Simulation summary

[r2SCAN+rVV10] Ru(0001)-(1×1)-H with H in fcc sites, reaction Ru(tmm)(CO)3 → Ru(tmm)(CO)2* + CO* (Ru(tmm)(CO)3 = tricarbonyl(trimethylenemethane)ruthenium), 1.01 nm² surface unit cell: d_TS(Ru–C) of the bond cleaved in the reaction = 2.09 Å, TS imaginary frequency (lower bound) = 134 1/cm, ZPE correction to E_TS (reference: separated reactants) = 0.01 eV
[r2SCAN+rVV10] bare Co(0001), reaction RuCpEt(CO)2 → Ru(C5H5)(CO)2* + Et* (RuCpEt(CO)2 = dicarbonyl(cyclopentadienyl)(ethyl)ruthenium), 0.84 nm² cell (remark: a structure isn't fully relaxed): d_TS(Ru–C) of the bond cleaved in the reaction = 2.60 Å, TS imaginary frequency (lower bound) = 361 1/cm
[r2SCAN+rVV10] clean distorted cubic-phase TaN(100), reaction RuCpEt(CO)2 → Ru(C5H5)(CO)2* + Et* (RuCpEt(CO)2 = dicarbonyl(cyclopentadienyl)(ethyl)ruthenium), 1.54 nm² surface unit cell (remark: a structure isn't fully relaxed; the ideal slab's distortion is peculiar to this cell): d_TS(Ru–C) of the bond cleaved in the reaction = 2.42 Å, TS imaginary frequency (lower bound) = 499 1/cm, ZPE correction to E_TS (reference: separated reactants) = -0.09 eV
[r2SCAN+rVV10] bare Cu(110), reaction Ru(tmm)(CO)3 → Ru(CO)3* + tmm* (Ru(tmm)(CO)3 = tricarbonyl(trimethylenemethane)ruthenium), 1.08 nm² cell (remark: crowded by its periodic images): smallest of the 4 scissile ruthenium–carbon bond distances at the transition state = 2.92 Å, longest ruthenium–carbon distance in the transition state among the 4 such bonds broken in the reaction = 4.60 Å, TS imaginary frequency (lower bound) = 93 1/cm, ZPE correction to E_TS (reference: separated reactants) = -0.14 eV
[r2SCAN+rVV10] 4H-SiC(0001) with 1 ML of H (one atop each surface Si), reaction Ru(dmbd)(CO)3 → Ru(dmbd)(CO)2* + CO (Ru(dmbd)(CO)3 = tricarbonyl(2,3-dimethylbutadiene)ruthenium), 0.98 nm² surface unit cell (remark: on the hexagonally stacked one of this polytype's two terraces): d_TS(Ru–C) of the bond cleaved in the reaction = 3.12 Å, TS imaginary frequency (lower bound) = 66 1/cm, ZPE correction to E_TS (reference: separated reactants) = -0.05 eV